{"compound": "HfRh3 on a 3C-SiC(100) substrate", "method": "r²SCAN", "energy per unit interface area [J m-2]": 1.50}